Simulation summary

[r2SCAN] CsPuTeO₆ (#74): formation energy = -2.07 eV per atom
[r2SCAN] K₅Nb(CN)₈ (#82): formation energy = -0.33 eV per atom
[r2SCAN] Sr₂Pd₃Sb (#166): formation energy = -0.76 eV per atom
[r2SCAN] YPdAs₂ (#129): formation energy = -0.96 eV per atom
[r2SCAN] Cu₄Zn₃Ga₂ (#166): formation energy = -0.10 eV per atom
[r2SCAN+rVV10] AgTeSe₄ (#13): formation energy = 0.07 eV per atom
[r2SCAN] RhGaAl₄ (#141): formation energy = -0.45 eV per atom
[r2SCAN] Ba₂AgIn (#123): formation energy = -0.37 eV per atom
[r2SCAN] ScRhCuZn (#216): formation energy = -0.50 eV per atom
[r2SCAN+rVV10] BaSCl (Immm): formation energy = -2.33 eV per atom
[r2SCAN] BaCu₂SiSeS₃ (#1): formation energy = -1.03 eV per atom
[r2SCAN+rVV10] Ag₂NbF₈ (#12): formation energy = -2.41 eV per atom
[r2SCAN+rVV10] Cs₃RbAg₂P₂ (#6): formation energy = -0.43 eV per atom
[r2SCAN] Ca₃P₂S₈ (#164): formation energy = -1.21 eV per atom
[r2SCAN] HfZn₃ (#63): formation energy = -0.24 eV per atom
[r2SCAN+rVV10] Mg₃BiSb (#11): formation energy = -0.37 eV per atom
[r2SCAN+rVV10] TaS₄I (#15): formation energy = -0.61 eV per atom
[r2SCAN] Ag₃Au₂Zn₈ (#166): formation energy = -0.04 eV per atom
[r2SCAN] TiO₂ (titanium dioxide) (#152): formation energy = -3.19 eV per atom [measured: TiO2 (phase not stated): formation enthalpy -944.7 kJ/mol (298 K)]
[r2SCAN] ScMg3 (P4/mmm): formation energy = -0.03 eV per atom
[r2SCAN] La₄CNF₂ (#10): formation energy = -1.98 eV per atom
[r2SCAN+rVV10] SrSeS₂ (#15): formation energy = -1.15 eV per atom
[r2SCAN] K3Zr(SO4)F5·H2O (P21/c): formation energy = -2.61 eV per atom
[r2SCAN] InTa₃O₉ (#62): formation energy = -2.79 eV per atom